Calculated properties

ABC-type thermal ALD of CoSi (A = CoCp(CO)2, B = SiCl4, C = H2) on CoSi(100) with Co/Si termination, doses: 10 Pa for 2 s then 100 Pa for 10 s then 100 Pa for 10 s, with 5 s purges
functional: a mean-field microkinetic model on r2SCAN+rVV10//rev-vdW-DF2 (worse than guessing on published processes)
remark: this model missed its lab check; growth from the precursor alone may be false; the model has no sink for the precursor's carbon, so any that stays limits growth; the slab's lower magnetic state isn't used; no growth of CoSi; that may be false, as this functional puts deposition too far uphill
net GPC (Co, 300 °C): 0.00 atoms/nm²
net GPC (Si, 300 °C): 0.00 atoms/nm²

thermal ALD of CoSi2 on Si-terminated CoSi2(111) from CoCp(CO)2, then SiH2I2, doses: 10 Pa for 2 s then 100 Pa for 10 s, with 5 s purges
functional: a mean-field microkinetic model on r2SCAN+rVV10//rev-vdW-DF2 (worse than guessing on published processes)
remark: this model missed its lab check; growth from the precursor alone may be false; the model has no sink for the precursor's carbon, so any that stays limits growth; some by-products' volatility is assumed; no growth of CoSi2, with solid C favoured; that may be false, as this functional puts deposition too far uphill
net GPC (Co, 100 °C): 0.00 atoms/nm²
net GPC (Si, 100 °C): 0.00 atoms/nm²
net GPC (Co, 200 °C): 0.00 atoms/nm²
net GPC (Si, 200 °C): 0.00 atoms/nm²

thermal ALD of cobalt on Co(0001) with CoCl2 as the precursor, followed by NH3 and then H2, doses: 10 Pa for 2 s then 100 Pa for 10 s then 100 Pa for 10 s, with 5 s purges
functional: a mean-field microkinetic model on r2SCAN+rVV10//rev-vdW-DF2 (worse than guessing on published processes)
remark: this model missed its lab check; growth may be false or begin too cold, as the functionals may put it too far downhill; no growth of Co; that may be false, as this functional puts deposition too far uphill
net GPC (Co, 300 °C): 0.054 atoms/nm²